Task: estimate the r2SCAN on r2SCAN+rVV10 geometries result for a surface N atom (bonded to H and Si, and to Si of the adsorbate; donating an H bond to N; level with the adsorbate-free surface's top heavy atom) beside the adsorbed product of the step N-SiH3* + H → N-SiH2* + H2 (earlier: SiH3(NiPr2) binds at N-H and loses NiPr2 as HNiPr2) on β-Si3N4(0001) with 6.0 NH2 and 6.0 NH per nm² (coverage 0.67 per nm²) (remark: the product may have lower forms).
Answer: N Bader charge (ground state) -2.00 e and N Bader charge (core-hole state, incl. hole charge) -1.61 e

Q: What does r2SCAN on r2SCAN+rVV10 geometries give for an N atom (in C8H19N2OW; bonded to C and W; one of 2 alike) of the adsorbed product of the step O-W(NtBu)2(NMe2)* + H2O → O-W(NtBu)2(OH)* + HNMe2 (earlier: W(NtBu)2(NMe2)2 binds at O-H and loses NMe2 as HNMe2) on α-cristobalite SiO2(101) with 4.9 single silanols per nm² (coverage 0.61 per nm²) (remark: the product may have lower forms)?
A: The N Bader charge (ground state) is -1.20 e, the N Bader charge (core-hole state, incl. hole charge) is -1.09 e and the adsorbate's uptake of Bader electrons in response to core ionisation (overstates the charge transfer) is 0.16.